orthorhombic AuC6F5 (Cmcm) by rev-vdW-DF2 (remark: doubtful) -> hole effective mass (harmonic mean over directions) 0.729 m_0
tetragonal Cs2PdCdBr6 (I4/mmm) by LAK -> hole effective mass (harmonic mean over directions) 2.205 m_0, median optical transition energy 3.975 eV
Cd5OTe4 (I-4m2), at 0.5 GPa by AK13 -> hole effective mass (harmonic mean over directions) 1.196 m_0
cubic Ba2YNbO6 (Fm-3m), +1% [111] uniaxial strain, lateral dimensions fixed by DFT (PBEsol) (remark: doubtful) -> hole effective mass (harmonic mean over directions) 1.405 m_0